* clean TiN(100) surface after uptake of 11.2 H atoms/nm², removal of one surface atom as TiH(g), simulation cell with a 0.71 nm² cross-section parallel to the surface: r2SCAN+rVV10 (remark: not checked against measurements; a rebuilt layer, which a real surface needn't reach; an upper bound) removal energy at the easiest site found, with any ligands taken from the surface 7.50 eV
* H-passivated Si0.5Ge0.5(100)-2×1 (1 H/dimer atom) at an added O coverage of 3.3 atoms nm⁻², removal of one surface atom as SiH(g), simulation cell with a 1.23 nm² cross-section parallel to the surface: RPBE//r2SCAN+rVV10 (remark: not checked against measurements; a rebuilt layer, which a real surface needn't reach; an upper bound; one random arrangement of the alloy) removal energy at the easiest site found, with any ligands taken from the surface 5.63 eV